Calculated properties

| Crystal | Symmetry | System | Method | Remark | Result |
|---|---|---|---|---|---|
| α-alumina | No. 167 | native O interstitial, charge -1, spin 1/2, about C2 symmetry, nucleus: Al with 6 O at 1.86 to 1.99 Å, 2.78 Å from the atom with the most spin, mean of 2 alike | DD-PBE0 on HSE06 geometries | this charge is never the stable one; the sign means little, as η is near 1 | quadrupole coupling eQVzz/h of ²⁷Al -1.24 MHz |
| Ni(CH$_2$CHCH$_2$)(CH$_2$CCH$_2$) adsorbed on the (111) facet of NiSi$_2$ with Si as the terminating layer | - | - | rev-vdW-DF2 | this method missed its lab check | formation energy (against Ni(s), CH4(g) and H2(g)) 4.91 eV |
| alpha-AlF$_3$ (01-12), 6-fold coordinated site | - | ligand transfer F* + Zn(CH3)2 → CH3* + ZnF(CH3), which hands CH3 to a top Al atom (originally bonded to 6 F), surface unit cell of 1.92 nm² | rev-vdW-DF2//r²SCAN+rVV10 | not checked against measurements | adsorption energy before reaction (negative if bound) -0.86 eV; reaction energy (from the separated reactants to the separated products) 0.88 eV; reaction energy (from the separated reactants to the adsorbed products, before desorption) 0.83 eV; desorption energy of the gaseous product 0.05 eV |
| centrosymmetric orthorhombic (Pbcn) HfO$_2$ with Sr dopants on 3.12% of the metal sites and dopant-compensating vacancies on 1.56% of the O sites | - | fully relaxed Hf$_{31}$SrO$_{63}$ supercell, one special quasi-random structure | r²SCAN+rVV10 | not checked against measurements | energy relative to the polar Pca21 phase 81.0 meV per formula unit |
| the gas-phase dissociative electron attachment e⁻ + MoCp2H → MoCp2 + H⁻ | - | - | PBE0-D3(BJ)//ωB97X-D3(BJ) | not checked against measurements | thermochemical threshold energy at 0 K 1.99 eV |
| regular network O atom close to the interface of amorphous HfO$_2$ on amorphous InGaZn$_4$O$_7$ | - | 4.0 Å into the amorphous InGaZn4O7 from interface 2, total charge +1, reaction: O-H → H on another O, sought towards the channel's middle | HSE06 + transition-state theory with a kT/h prefactor | one path at one site in one model; not checked against measurements | log10 of the zero-point-corrected forward rate per second (at 125 °C) 10.2; log10 of the zero-point-corrected forward rate per second (at 400 °C) 11.5 |
| Bi adatom on a freestanding 1T-phase SnSe$_2$ monolayer | - | - | r²SCAN+rVV10 | such values missed their lab check | transition level above valence band (+2/+1) -0.26 eV; transition level below conduction band (+2/+1) 1.36 eV; transition level relative to the vacuum level (+2/+1) -6.59 eV |
| single-layer CuInP$_2$S$_6$ with the CuInP$_2$S$_6$ structure | - | at -2% biaxial strain, uniform polarization reversal at fixed lattice, at the transition state | r²SCAN+rVV10 | not checked against measurements | Cu-S distance (Cu with 6 neighbors) 2.55 Å; In-S distance (In with 6 neighbors) 2.64 Å |
| gas-phase reaction InEt3 + H2O → InEt2(OH) + C2H6 | - | - | CCSD(T)//PBE0-D3(BJ) | not checked against measurements; the barrier from the reactants' complex may be much higher | activation enthalpy at 298 K (one step, from separated reactants) 37.0 kJ/mol |
| atomic Cl adsorbed on Si-terminated MnP-type RhSi(011) (axes b < a < c) | - | - | r²SCAN+rVV10//rev-vdW-DF2 | the same calculation in rev-vdW-DF2 missed its lab check | adsorption energy (negative if bound) -3.73 eV; formation energy (against HCl(g) and H2(g)) -1.46 eV |
| cubic InP (indium phosphide) | No. 216 | anti-phase boundary on the (110) plane, with in-plane displacement from the ideal configuration, normal strain ε$_⊥$ = +3%, including work against constant σ$_⊥$, fault repeat distance 30 Å | HSE06 on r²SCAN geometries | not checked against measurements | calculated band gap narrowing 0.354 eV; valence band edge relative to the perfect crystal's 0.330 eV; conduction band edge relative to the perfect crystal's -0.025 eV; calculated band gap without the fault 1.090 eV |
| an adatom of Al on free-standing monolayer 1T-HfS2 | - | - | DFT-HSE06 | depends on the cell's size; not checked against measurements | formation energy when neutral (from fcc Al) 1.38 eV |
| single H trapped at an O vacancy in amorphous In–Zn–O with an In:Zn cation ratio of 2:1 | - | total charge -1, r(H–Zn) = 1.66 Å, r(H–In) = 1.85 Å, r(H···O) = 2.36 Å to the nearest O | DFT-r2SCAN | a learned potential made the glass; this method's wavenumbers just missed their lab check | highest harmonic wavenumber of H 1489 cm-1; Bader charge of H -0.42 e |
| wurtzite GaN alloyed with Zn and Nb at 8.33% and 4.17% of the cation sites, respectively | - | fully relaxed Ga$_{42}$Zn$_4$Nb$_2$N$_{48}$ supercell, one special quasi-random structure | r²SCAN+rVV10 | - | effective coordination number of N 4.0; mean bond length of N 1.951 Å |
| gas-phase dissociative electron attachment e⁻ + n-C4H10 → nPr⁻ + CH3 | - | parent molecule: butane | PBE0-D3(BJ)//ωB97X-D3(BJ) | not checked against measurements | thermochemical threshold energy at 0 K 3.85 eV |
| amorphous indium gallium zinc oxide with an atomic ratio of In:Ga:Zn = 2:2:1 | - | In atom (bonded to 6 O; 2.63 Å from the defect) at interstitial H (charge +1; as a hydroxyl; nearest metals Ga at 2.3 Å, Ga at 2.3 Å, Zn at 2.4 Å, Zn at 2.5 Å and In at 2.6 Å) | LAK on r²SCAN geometries | such values missed their lab check, which had only other elements; a learned potential made the glass; includes a lasting rearrangement of the glass | quadrupole coupling C_Q of ¹¹⁵In 341 MHz |
| bare (110) face of molybdenum | - | reaction Mo(cht)(CO)3 → Mo(cht)(CO)2* + CO* (Mo(cht)(CO)3 = tricarbonyl(cycloheptatriene)molybdenum) at a full inhibitor layer of butanethiol (bound by BuSH → C4H9S* + ½ H2; 5.9 per nm²), lateral cell area 1.54 nm², under 10 Pa of gas | transition-state theory on rev-vdW-DF2//r²SCAN+rVV10 | not checked against measurements; from a constrained structure, not a true saddle; the final products' energy is unknown; the inhibitors move aside, over an unknown barrier; the top may be a constrained point on the way into the layer; with estimated vibrations | log10 of the net rate per site in s⁻¹, ignoring competing reactions (150 °C) -72.3; log10 of the net rate per site in s⁻¹, ignoring competing reactions (250 °C) -59.3; log10 of the net rate per site in s⁻¹, ignoring competing reactions (350 °C) -50.5 |
| aqueous reaction between HF and Si(CH$_2$SiH$_3$)(OH)$_2$-CH$_2$SiH$_3$ (a cluster analogue of SiC or SiCO) that breaks the Si–C linkage | - | 3 additional explicit water molecules, 1 M etchant, direct pathway without an adduct, not the lowest path found | PBE0-D3(BJ)/SMD//B3LYP-D4 | this method missed its lab check; rough, as a constrained structure stands in for a saddle | Gibbs energy barrier at 25 °C (largest rise from the reactants or any minimum reached first) 165.8 kJ/mol |
| low-density amorphous InGaZnO$_4$ (4.75 g/cm³) | - | O atom (bonded to 1 In, 1 Ga and 2 Zn; 3.35 Å from the defect) at an O vacancy (charge 0; the missing O was bonded to 2 In and 1 Zn; nearest metals In at 1.8 Å, Zn at 2.2 Å, In at 2.5 Å, Ga at 3.3 Å and In at 3.6 Å) | HSE06 on r²SCAN geometries | such values missed their lab check; a learned potential made the glass; includes a lasting rearrangement of the glass | quadrupole coupling C_Q of ¹⁷O 2.17 MHz |
| cubic TaN (tantalum nitride) | No. 225 | random substitution of nitrogen by carbon, 12.0 defects per 100 lattice sites, i.e. 24% of the N sublattice | DFT-PBEsol | the perfect host distorts too | shortest distance from C to the nearest C 3.02 Å; shortest distance from C to the nearest N 2.93 Å; shortest distance from C to the nearest Ta 2.12 Å; shortest distance from N to the nearest N 2.79 Å; shortest distance from N to the nearest Ta 2.11 Å; shortest distance from Ta to the nearest Ta 2.78 Å |
| pristine (-111) facet of m-HfO$_2$ | - | surface O atom (bonded to O and 2 Hf; 1.5 Å below the adsorbate-free surface's top heavy atom; one of 2 alike) beside reacted XeF2 (split into Xe (on Hf) and 2 × F (on Hf)), coverage 0.76 × 10¹⁴ cm⁻² | r²SCAN on r²SCAN+rVV10 geometries | other products may be lower; less sure, as electrons probably drifted into a level that the hole pulls down | Bader charge of O (with the core hole, counting its charge) -0.41 e |
| bare Ru(0001) | - | reaction [C4H8O3P]H* + RuO4 → [C4H8O3P]ORuO2(OH)* at a full inhibitor layer of butylphosphonic acid (bound by BuPO3H2 → PC4H10O3* + ½ H2; 5.7 per nm²), 1.57 nm² cell | optB88-vdW//r²SCAN+rVV10 | not checked against measurements; the reference layer relaxed to a lower form | transition-state energy (relative to the separated reactants) 0.27 eV; reaction energy (from the separated reactants to the adsorbed products) -1.43 eV |
| bare RuAl(110) | - | surface Al atom (bonded to 6 Ru and 4 Al, and to Ga of the adsorbate; 0.1 Å below the adsorbate-free surface's top heavy atom) beside intact adsorbed GaMe3, coverage 1.00 per nm² | r²SCAN ΔSCF on r²SCAN+rVV10 geometries | its lab check passed, but had no case like this; at best metastable, as a reacted form is lower | core-level Al 2p3/2 binding-energy shift (relative to the substrate's own line) 0.16 eV; initial-state part of the Al 2p3/2 shift (relative to the substrate's own line) 0.33 eV; final-state (screening) part of the Al 2p3/2 shift (relative to the substrate's own line) -0.17 eV |
| reaction MnBr(CO)⁺(g) → MnBr(g) + CO⁺(g) | - | - | ωB97M-V//ωB97X-D3(BJ) | not checked against measurements; unsure, as CCSD(T) disagrees | dissociation energy at 0 K 7.72 eV |